Calculated properties

With hybrid DFT (HSE06), we obtain for a (010)-oriented surface of Mn1 Na5 O4 (No. 31) (terminated by 2 Na, with Na beneath, from the bulk band edges) an electron affinity χ of 0.25 eV.
Calculations on a (10$\bar{1}$1)-oriented surface of Mg2 Sb2 Sr1 (No. 164) (Mg-terminated, with Sb beneath, from the bulk band edges) with r²SCAN+rVV10 yield an electron affinity χ of 2.62 eV.
Calculations on the (001) surface of MgSiAsP (Cc) (ending in half a plane of AsP over MgSi, from the bulk band edges) with DFT (r2SCAN) yield an electron affinity χ of 4.19 eV.
With hybrid DFT (HSE06), we obtain for a (111)-oriented surface of NbRuSb half-Heusler (Sb-terminated, with Ru beneath, from the bulk band edges) an electron affinity χ of 4.08 eV.
Calculations on a (111)-oriented surface of Ba2 O2 Ru1 Se2 (No. 12) (O-terminated, with Se beneath, from the bulk band edges) with hybrid DFT (HSE06) yield an electron affinity χ of 2.87 eV.
Calculations on the (010) surface of CdGeAsP (Cc) (ending in P over Ge, from the bulk band edges) with hybrid DFT (HSE06) yield an electron affinity χ of 4.30 eV.
With r²SCAN+rVV10, we obtain for a (100)-oriented surface of Ca2 S5 Sn2 (No. 36) (Ca2 S5 Sn2-terminated, with Ca2 S5 Sn2 beneath, from the bulk band edges) an electron affinity χ of 4.04 eV.
Calculations on the (110) surface of Ca3CuIrO6 (C2/c) (ending in O over Ca, from the bulk band edges) with hybrid DFT (HSE06) yield an electron affinity χ of 2.98 eV.
With hybrid DFT (HSE06), we obtain for a (0001)-oriented surface of Ca1 Mg2 Sb2 (No. 164) (Mg-terminated, with Sb beneath, from the bulk band edges) an electron affinity χ of 2.54 eV.
Calculations on the (1-11) surface of AlPSe3S (P1) (ending in half a plane of Se over AlP, from the bulk band edges) with r²SCAN+rVV10 yield an electron affinity χ of 5.42 eV.
Calculations on a (001)-oriented surface of α-AgF$_2$ (No. 61) (F-terminated, with Ag beneath, from the bulk band edges) with hybrid DFT (HSE06) yield an electron affinity χ of 6.04 eV.
With DFT (r2SCAN), we obtain for a (101)-oriented surface of Ba1 Mn2 P2 (No. 139) (P-terminated, with Mn beneath, from the bulk band edges) an electron affinity χ of 3.97 eV.
Calculations on the (30-1) surface of HgZnS2 (Cm) (ending in Hg2Zn2S3 over S, from the bulk band edges) with hybrid DFT (HSE06) yield an electron affinity χ of 4.89 eV.
Calculations on the (10-11) surface of Y3ScO6 (R-3) (ending in half a plane of Y over O, from the bulk band edges) with DFT (r2SCAN) yield an electron affinity χ of 0.38 eV.
With hybrid DFT (HSE06), we obtain for a (010)-oriented surface of Co1 O5 Rh1 Sr2 (No. 36) (terminated by a half-occupied layer of O, with Co beneath, from the bulk band edges) an electron affinity χ of 3.30 eV.
With hybrid DFT (HSE06), we obtain for a (0001)-oriented surface of Bi2 S1 Se2 (No. 166) (Se-terminated, with Bi beneath, from the bulk band edges) an electron affinity χ of 5.06 eV.
Calculations on the (20-1) surface of monoclinic BaBiO3 (C2/m) (ending in half a plane of Bi over O, from the bulk band edges) with DFT (r2SCAN) yield an electron affinity χ of 3.05 eV.
Calculations on a (001)-oriented surface of As2 O12 S3 (No. 14) (O-terminated, with 2 O beneath, from the bulk band edges) with hybrid DFT (HSE06) yield an electron affinity χ of 3.32 eV.
Calculations on a (10$\bar{1}$1)-oriented surface of B4 Fe3 O12 Tb1 (No. 155) (terminated by 2 O, with Fe beneath, from the bulk band edges) with hybrid DFT (HSE06) (remark: 4f levels left out) yield an electron affinity χ of 4.57 eV.
With hybrid DFT (HSE06), we obtain for the (101) surface of Cu2InAlSe4 (I-4) (ending in Se over In, Se and Al, from the bulk band edges) an electron affinity χ of 4.35 eV.
Calculations on a (001)-oriented surface of As3 Be2 P1 Sn2 (No. 5) (As-terminated, with Sn beneath, from the bulk band edges) with DFT (r2SCAN) yield an electron affinity χ of 3.79 eV.
With hybrid DFT (HSE06), we obtain for a (001)-oriented surface of Cs4 O3 Pb1 (No. 4) (Cs-terminated, with 2 Cs beneath, from the bulk band edges) (remark: The ionisation energy lies outside the usual range, so it may be wrong) an electron affinity χ of -0.85 eV.
Calculations on the (001) surface of γ-CuMoO4 (P-1) (ending in O over O, Cu, O, O, Mo, Cu, O, O, Mo, 2 O, O and O, from the bulk band edges) with DFT (r2SCAN) yield an electron affinity χ of 5.59 eV.
With hybrid DFT (HSE06), we obtain for the (100) surface of half-Heusler TbNiSb (F-43m) (ending in half a plane of Ni over TbSb, from the bulk band edges) (remark: 4f levels left out) an electron affinity χ of 3.30 eV.